[r²SCAN+rVV10] BiMgO6PdRb (P6322): E_form = -1.4 eV per atom
[r²SCAN+rVV10] AsClHg3Se4 (P63mc): E_form = -0.3 eV per atom
[r²SCAN+rVV10] delta-magnesium borohydride: E_form = -0.2 eV per atom
[r2SCAN] Sr2Ge5N8 (P1): E_form = -0.4 eV per atom
[r²SCANh] Hf2KNaO5 (Cmcm): E_form = -3.1 eV per atom
[r²SCAN+rVV10] As2CsLiMn2 (P4/nmm): E_form = -0.7 eV per atom
[r²SCAN+U] BaCrF6K (P63mc): E_form = -3.5 eV per atom
[r2SCAN] ClLu3O4 (P4/mmm): E_form = -3.4 eV per atom
[r2SCAN] BNb2Rh6 (P4/mmm): E_form = -0.5 eV per atom
[r2SCAN] Ba2EuCu4O8 (Cmmm): E_form = -1.8 eV per atom
[PBEsol] V2Fe3In (P-3m1): E_form = -0.1 eV per atom
[HSE06] BaS2O7 (barium pyrosulfate) (P2/c): E_form = -1.9 eV per atom